r2SCAN with semicore states gives the 24 Zn atoms in InGaZnO4 in the amorphous phase (defect-free, quenched sample 3) (remark: such values missed their lab check; a learned potential made the glass) a mean abs(C_Q) of Zn-67 over all sites of 22.4 MHz, a ⁶⁷Zn QCC C_Q (mean magnitude over the 14 atoms with oxygen coordination number 4) of 20.0 MHz and a ⁶⁷Zn QCC C_Q (mean magnitude over the 9 atoms with oxygen coordination number 5) of 22.8 MHz.